DFT results

| Formula | Symmetry | Theory | Density [g/cc] | Nearest-neighbor distance averaged over all atoms [Å] | Length of lattice vector a [Å] | c-axis lattice parameter [Å] | Mean distance d_avg of the 6 nearest atoms from the Si site [Å] | measured |
|---|---|---|---|---|---|---|---|---|
| ilmenite-type ZnSiO3 | R-3 | DFT-PBE | 5.026 | 1.834 | 4.808 | 14.01 | 1.811 | density = 5.253 g/cm³ (ilmenite, X-ray density, powder X-ray diffraction), a = 4.746, c = 13.757 Å (ilmenite) |